DFT results

HfCu2Zn (space group Fm-3m) was studied in r²SCAN, where its closest Cu–Zn contact distance equals 2.65 angstrom and its closest Hf–Cu contact distance equals 2.65 angstrom.
Rb3TiBr7 (space group Cm) was studied in r²SCAN+rVV10, where its closest Ti–Br contact distance equals 2.48 angstrom and its closest Rb–Br contact distance equals 3.35 angstrom.
Rh5PdGa6 (space group Immm) was studied in r²SCAN, where its closest Rh–Ga contact distance equals 2.58 angstrom and its closest Pd–Ga contact distance equals 2.62 angstrom.
CsLa2Ag3S5 (space group Cmcm) was studied in r²SCAN+rVV10, where its closest Ag–S contact distance equals 2.55 angstrom, its closest La–S contact distance equals 2.83 angstrom and its closest Cs–S contact distance equals 3.51 angstrom.
Within r²SCAN, Hg3AsS4Br (space group P63mc) is found to have a closest As–S contact distance of 2.28 angstrom, a closest Hg–S contact distance of 2.47 angstrom and a closest Hg–Br contact distance of 3.05 angstrom.
Hf5Co4 (space group C2/m) was studied in r²SCAN, where its Co–Co nearest-neighbor distance equals 2.30 angstrom and its closest Hf–Co contact distance equals 2.52 angstrom.
KLaCdBr6 (space group P-31c) was studied in r²SCAN+rVV10, where its closest Cd–Br contact distance equals 2.78 angstrom, its closest La–Br contact distance equals 2.95 angstrom and its closest K–Br contact distance equals 3.23 angstrom.
K4Y3ScTe8 (space group R-3m) was studied in r²SCAN+rVV10, where its closest Sc–Te contact distance equals 2.99 angstrom, its closest Y–Te contact distance equals 3.08 angstrom and its closest K–Te contact distance equals 3.45 angstrom.